Computed values

Q: What does transition-state theory with Eckart tunneling on CCSD(T)//ωB97X-D3(BJ) give for WOCl₄(g) + CH₃C(O)OH(g) → WO(CH₃C(O)O)Cl₃(g) + HCl(g) (remark: the same calculation in ωB97M-V missed its lab check on rates; overstated, as the saddle lies below the reactants; its basis overbinds saddles with such heavy atoms, so the barrier is probably too low)?
A: The log₁₀ of the second-order rate constant (cm³ molecule⁻¹ s⁻¹) in the infinite-pressure limit at 100 °C is -12.4, the log₁₀ of the second-order rate constant (cm³ molecule⁻¹ s⁻¹) in the infinite-pressure limit at 200 °C is -12.8, the log₁₀ of the second-order rate constant (cm³ molecule⁻¹ s⁻¹) in the infinite-pressure limit at 300 °C is -13.1 and the log₁₀ of the second-order rate constant (cm³ molecule⁻¹ s⁻¹) in the infinite-pressure limit at 400 °C is -13.3.

Task: estimate the DFT (r2SCAN) result for an Pt atom occupying an W site in amorphous Ta₄₀W₃₅Si₂₅ (mean over sites) (remark: a learned potential made the glass).
Answer: q_Bader(Pt) -1.60 e, volume assigned to platinum by Bader partitioning of the charge density 20.5 Å3, magnetic moment of the platinum atom, m(Pt) 0 Bohr magnetons and distance from Pt to its nearest neighbor 2.42 Å

Task: estimate the r²SCAN on HSE06 geometries result for the Mg-N pair (Mg_Si–N_C) in 4H-SiC (4H polytype, charge +1, spin 1, on the hexagonal site of C and the quasi-cubic site of Si, about Cs symmetry, nucleus: N with 3 Si at 1.83 Å and 1 Mg at 2.04 Å, part of the defect, 3.48 Å from the atom with the most spin) (remark: in a test radical the isotropic part was over 25% off the all-electron value).
Answer: a_iso(¹⁴N) -0.09 MHz and ¹⁴N anisotropic hyperfine constant b (A∥ = a + 2b) -0.14 MHz

Q: What does r²SCAN ΔSCF give for a metal with a share of the trapped electrons at an O vacancy (charge 0) in amorphous In-Ga-Zn oxide (In:Ga:Zn = 1:2:1) (remark: not checked against measurements; a learned potential made the glass; some sites include a lasting rearrangement of the glass)?
A: The mean In 3d core-level binding-energy shift over 17 In sites (relative to the In mean in the defect-free film) is -0.34 eV, the ΔEB(In 3d) relative to the In average in the defect-free film (minimum of 17 In sites) is -0.93 eV, the Eb(In 3d, highest of 17 In sites) − Eb(In 3d, defect-free film mean) is 0.23 eV, the 1σ scatter in ΔEB(In 3d) over 17 sites where the atom is In is 0.34 eV, the average In 3d binding energy shift of the 3 In atoms coordinated by 3 O, with respect to the In average in the defect-free film is -0.23 eV and the average In 3d binding energy shift of the 10 In atoms coordinated by 4 O, with respect to the In average in the defect-free film is -0.30 eV.

Task: estimate the PBEsol on r²SCAN+rVV10 geometries result for a theta-Al₂O₃ (001) slab model (space group C2/m, 6 cation layers, no substrate) (indexed on a 11.8 × 2.9 × 5.6 Å cell, 2×1 cell, with 1 H2O taken up on each face per 34 Å² cell) (remark: the same calculation in r2SCAN+rVV10 missed its lab check).
Answer: energy of adsorption on the initially bare film, per H₂O (negative when energetically favoured) -2.614 eV

Q: What does r²SCAN+rVV10 give for a surface Co atom (bonded to 9 Co, and to O of the adsorbate; 0.2 Å above the adsorbate-free surface's top heavy atom; one of 2 alike) beside intact adsorbed O3 on pristine Co(0001) (coverage 1.19 per nm²) (remark: at best metastable, as a reacted form is lower)?
A: The shortest Co–Co bond length is 2.45 Å, the longest Co-Co bond distance is 2.59 Å and the r(Co_surf–O_ads) is 1.82 Å.

Task: estimate the optB88-vdW//rev-vdW-DF2 result for CH₂CHCHC* dissociation to CHCHCHC* and H* on C54-phase TiSi₂(131) with mixed Si/Ti termination (indexed with a < b < c) (remark: the same calculation in rev-vdW-DF2 missed its lab check; the barrier may be far too high, as the path may not begin at the reactant's lowest pose).
Answer: reaction barrier measured from the adsorbed reactant 1.21 eV

Q: What does r²SCAN+rVV10//rev-vdW-DF2 give for adsorbed AlCl₃ on Me-amd-precovered (3.0 nm⁻²) Al/Ni-terminated NiAl(110) (1.64 nm² cell, Me-amd: N,N'-dimethylacetamidinate) (remark: the same calculation in rev-vdW-DF2 missed its lab check on clean surfaces; the clean surface's cell may differ in width)?
A: The weakening of adsorption relative to the clean surface (positive if weaker) is 0.48 eV.

Task: estimate the r²SCAN+rVV10 result for wurtzite GaN with Mg on 8.33% of the cation sites and Ta on 4.17% of the cation sites (stress-free, one quasi-random Ga42Mg4Ta2N48 cell, uniform polarization reversal through the layered hexagonal structure) (remark: not checked against measurements).
Answer: energy barrier to polarisation reversal, ΔEb 391.1 meV per formula unit, energy of the switched state referenced to the as-built state, dopants staying on the same sites 3.3 meV per formula unit and half the switched polarization along c 130.8 μC/cm²

Task: estimate the harmonic transition-state theory on optB88-vdW//rev-vdW-DF2 result for the reaction Ru(CH3CH)Cp(CO)2* → RuCp(CO)2* + CH3CH* on Ru(10-15) (remark: the same calculation in rev-vdW-DF2 missed its lab check on barriers; an adsorbate's ring lies on the surface, and has nearly left its metal).
Answer: log10 of the backward rate constant in site⁻¹ s⁻¹ at 300 °C and unit coverages -1.5

Q: What does rev-vdW-DF2 give for the band of the C-H stretch of CH3 bonded to N (mixed with the symmetric C-H stretch of CH3 bonded to N; the lower in wavenumber of 2 such; one mode per cell) at the reacting site before the step N-Hf(NH2)(NMe2)2* + NH3 → N-Hf(NH2)2(NMe2)* + HNMe2 (earlier: Hf(NMe2)4 binds at N-H and loses NMe2 as HNMe2, then NH3 replaces the grafted group's NMe2 with NH2, releasing HNMe2) on β-phase Si₃N₄ (0001) surface with areal densities of 6.0 NH₂/nm² and 6.0 NH/nm² (1.5 nm² cell) (remark: not checked against measurements)?
A: The per-cell infrared absorption intensity for light polarized normal to the surface is 28 km/mol.

Q: What does r²SCAN+rVV10 give for the etch step (*Ge)(*GeH)2GeH + NF2(g) → (*Ge)(*GeH)2Ge• + NHF2(g) (NF2• taking H) on H-terminated Ge(110) (one H per surface Ge atom) (1.36 nm² cell) (remark: its k-points omit Γ, so the gap may be too wide)?
A: The vacuum-referenced highest occupied eigenvalue of the slab prior to the step is -4.97 eV, the vacuum-aligned LUMO level of the starting slab is -2.84 eV and the position of the slab's highest occupied electronic level after the step and loss of any gaseous product (vacuum level set to zero) is -4.87 eV.